First-principles data

Crystal, Symmetry, Case, Theory, Computed band gap [eV], lab value
ZnAuCuSiSe₄, I-4, -, HSE06, 1.43, -
TaHfWMo, F-43m, on the lattice of TaNbWMo, r²SCAN, 0.00, -
Pb₆SSeTe₄, P3m1, -, HISS, 1.17, -
PbHf₃O₈, P-43m, -, HSE06, 3.87, -
CsRb2MgBr5, Immm, -0.75% biaxial strain in the (100) plane, HSE06, 4.98, -
HfSiC2, P63mc, on the lattice of TiSiC2, PBEsol, 0.73, -
Pt₂As, I4/mmm, -, HSEsol, 0.00, -
CdAg₂GeTe₄, I-42m, -, r2SCAN0, 1.32, -
CuCsGe₂, P4₂/mmc, -, mTASK, 1.51, -
wurtzite BeO, P63mc, -, B3PW91, 9.84, band gap 10.59 eV (wurtzite)
Al₆Cu₂RhPt₃, I4mm, -, WC, 0.00, -
ordered Mg₀.₅Zn₀.₅O, P-3m1, "+1% uniaxial strain along [0001], other dimensions held", HSE06, 3.64, Mg0.5Zn0.5O (alloy): band gap 4.5 eV (film)
Al₂Ga₃BAs₆, P3m1, "+1.6% biaxial strain in the (0001) plane, other dimensions held", MS2, 0.36, -
tetragonal perovskite TiPbO₃, -, +4.5% biaxial strain in the (110) plane, r2SCANh, 2.84, -
B3PAsSb, P3m1, "+1.6% uniaxial strain along [0001], other dimensions held", PBEsol+D3(BJ), 0.39, -
SnHgPb₂Se₄, R-3m, -, TASK, 0.47, -
AlZnNiZr, P-3m1, -, PBEsol, 0.00, -
Li4RaSb2, R-3m, "+1% biaxial strain in the (0001) plane, other dimensions held", HSEsol, 1.03, -
PdCu2Sn2, P-6m2, -, HSE12s, 0.00, -
Zn₃Hg₃Se₅Te, P3m1, -, HSE06, 0.60, -
HfZnCu₂S₂Te₂, Fmm2, at 4 GPa, r2SCAN+SOC, 0.73, -
Pd4Si3Ge, Pm, -, HSE06, 0.00, -
SrI2, P-62m, -, r2SCANh, 4.21, -
β-Nb2C, P-31m, -, PBEsol+DMFT, 0.00, "NbC0.5 (alloy, orthorhombic): band gap 0 eV (a metal, no gap)"